I$_{2}$SeSr$_{2}$ in R$\bar{3}$m
functional: PBEsol+D3(BJ)
K$_{0}$: 24 GPa

Co$_{2}$Cu$_{3}$Mo$_{3}$ in R32
functional: DFT-r2SCAN
remark: doubtful: a missing or small moment may come from starting with too little spin, or none
K$_{0}$: 207 GPa

HgKN₃O₆ in R3
functional: DFT-r2SCAN
K$_{0}$: 28 GPa

LiAgPb2Te2F2 in P-4m2
functional: PET-MAD-S 1.6 (machine-learned potential)
K$_{0}$: 47 GPa

Cd4ZnS5 in I-4m2
functional: Stillinger-Weber (force field)
K$_{0}$: 66 GPa

Al$_{5}$Ni$_{6}$Sn in Cmmm
functional: MACE-MPA-0 (machine-learned potential)
K$_{0}$: 161 GPa

V2Au3Zn in P4/mmm
functional: PET-OMat-S (machine-learned potential)
remark: not the ground state
K$_{0}$: 125 GPa

MgPtGa in I4mm
functional: DFT-r2SCAN
K$_{0}$: 116 GPa

B$_{2}$MgSe$_{4}$ in I4/m
functional: SevenNet-l3i5 (machine-learned potential)
K$_{0}$: 20 GPa

RuCoCuAl in P4mm
functional: DFT-r2SCAN
K$_{0}$: 195 GPa

Al$_{2}$Ba$_{2}$InS$_{8}$V in P$\bar{4}$2m, same cell size and shape as Sr$_{2}$VInAl$_{2}$S$_{8}$
functional: DFT-HSE06
K$_{0}$: 46 GPa

Ca$_{2}$MnS$_{3}$ in P$\bar{3}$m1
functional: DFT-PBEsol
remark: not the ground state
K$_{0}$: 70 GPa

Ag$_{3}$Au$_{4}$Zr$_{2}$ in C2/m
functional: PET-MAD-S 1.6 (machine-learned potential)
K$_{0}$: 116 GPa

MnCo3Ni12 in P4/mmm
functional: PET-OMat-S (machine-learned potential)
K$_{0}$: 186 GPa

palladium monosilicide (PdSi) in Pm$\bar{3}$m
functional: optB88-vdW
K$_{0}$: 125 GPa

GaRh$_{2}$SiY in P4/nmm
functional: DFT-HSE06
K$_{0}$: 157 GPa

AuNi$_{3}$O in Pm$\bar{3}$m
functional: WC
K$_{0}$: 210 GPa

Fe$_{2}$In$_{3}$Mn in P4/mmm
functional: DFT-PBEsol
remark: not the ground state
K$_{0}$: 102 GPa

KBaSb in P-62m
functional: DFT-r2SCAN
K$_{0}$: 24 GPa

VNi2 in I4/mmm
functional: DFT-r2SCAN
K$_{0}$: 231 GPa

CdH$_{2}$ in Pbcn
functional: DFT-r2SCAN
K$_{0}$: 57 GPa

Cu$_{3}$V in Pm$\bar{3}$m
functional: DFT (LDA)
K$_{0}$: 171 GPa

CrN$_{4}$Ti$_{3}$ in R$\bar{3}$m
functional: SevenNet-0 (machine-learned potential)
K$_{0}$: 279 GPa

Al$_{8}$Au in I4/mmm
functional: EAM (force field)
K$_{0}$: 81 GPa